Computed values

At the DFT (r2SCAN) level, a (110) slab of Mg2Au (space group Pnma, #62) shows a work function of 3.72 eV.

At the r²SCAN+rVV10 level, the (101) surface of NiCuH (space group P4/mmm) (no spin) shows a work function of 5.12 eV.

According to r²SCAN+rVV10, a (001) slab of YOs2Si2 (space group I4/mmm, #139) has a work function of 2.54 eV.

At the DFT (r2SCAN) level, the (010) surface of LaOs2RhB2 (space group Cmmm) shows a work function of 2.55 eV.

According to DFT-PBE, the (001) surface of BaYGa2 (space group Pmmn) has a work function of 1.99 eV.

According to DFT-PBE, a (0001) slab of PtBe (space group P63/mmc, #194) has a work function of 4.99 eV.

At the DFT-PBE level, a (001) slab of Rh2AlH2 (space group I4/mmm, #139) shows a work function of 5.75 eV.

At the r²SCAN+rVV10 level, the (100) surface of Pd2Pb2Ge (space group Pnnm) shows a work function of 4.28 eV.

At the DFT-PBE level, a (111) slab of CrCo3 (space group Pm-3m, #221) (spin polarisation off) shows a work function of 5.21 eV.

According to DFT-PBE, a (10-11) slab of AlB2-type BaGa2 has a work function of 2.97 eV.

According to DFT-PBE, a (100) slab of Rb4LiSiO4 (space group I-4, #82) has a work function of 1.42 eV.

According to DFT (r2SCAN), the (01-12) surface of LiThCu2P2 (space group P-3m1) has a work function of 3.28 eV.